First-principles data

At the PET-OMat-S (machine-learned potential) level, PdNiB2 (Pmn21) shows a G$_H$ of 54.46 GPa, a Hill-averaged Young's modulus of 149.8 GPa, a ν$_H$ of 0.376, a longitudinal acoustic velocity (polycrystalline average) of 5.746 km s⁻¹, a S-wave velocity of the polycrystalline material of 2.565 km s⁻¹ and an elastic-constant Debye temperature T$_D$ of 408.8 K.